[DFT (PBEsol)] rhombohedral CdZn3SiO6 in No. 160: heat of formation = -1.43 eV per atom
[optB86b-vdW] orthorhombic Nb5Ni in No. 65, 20 GPa: mean density of states in a window of roughly ±0.2 eV centred on EF = 0.919 states/eV per atom
[MS-PBEl] cubic LiVOsSi in No. 216: atomic volume = 12.5 Å^3/atom
[hybrid DFT (HSE06)] cubic ScAgCuIn in No. 216, (001) biaxial strain, ε∥ = +2%, ε⊥ = 0 (remark: without LO-TO splitting): highest phonon wavenumber at q = 0 (without LO–TO splitting) = 200 cm⁻¹
[BLYP] cubic ScGaF6 in No. 225, at the lattice parameters of ScAlF6: calculated Eg (direct) = 7.178 eV
[DFT (LDA)] BaScAu2Ga2 in P-3m1: mean density of states in a window of roughly ±0.2 eV centred on EF = 0.567 states/eV per atom
[TASK] monoclinic ordered HgSe0.5S0.5 in No. 12: orientationally averaged effective hole mass (harmonic average) = 0.458 m₀
[vdW-DF-cx] monoclinic Mg2As2S4BrCl in No. 8: atomic volume = 21.2 Å^3/atom
[DFT (r2SCAN)] NiAg5 in Cmmm: atomic volume = 16.1 Å^3/atom
[HSEsol] BaZn2AgGa in I4mm: calculated band gap Eg = 0.00 eV
[LDA (VWN)] tetragonal Fe6AlGaSi4 in No. 139, +3% [001] uniaxial strain: mean density of states in a window of roughly ±0.4 eV centred on EF = 0.665 states/eV per atom
[DFT (r2SCAN)] Al3In2NAs4 in Imm2: density = 4.739 g/cm^3, nearest-neighbor distance averaged over all atoms = 2.325 Å, a-axis length = 3.901 Å, cell length b = 20.13 Å, c-axis lattice parameter = 5.571 Å, mean In NN distance = 2.224 Å